DFT results

product complex of the gas-phase protolysis RuOF4 + HN(CH3)2 → RuO(N(CH3)2)F3 + HF, spin multiplicity 1
functional: ωB97X-D3(BJ)
Ru–F separation for the bond that undergoes scission in the reaction: 3.73 Å
Mayer bond order of the reaction's scissile Ru–F bond: 0.00
H–N separation for the bond that undergoes scission in the reaction: 3.12 Å
Mayer bond order of the reaction's scissile H–N bond: 0.00
Ru-N bond distance (bond that forms during the reaction): 1.81 Å
Mayer bond index of the Ru-N bond that the reaction creates: 1.25